DFT results

Within r2SCAN+U and HSE06, BiScCr2O6 [R3] is found to have an elastic constant (C15) of 1.7 GPa.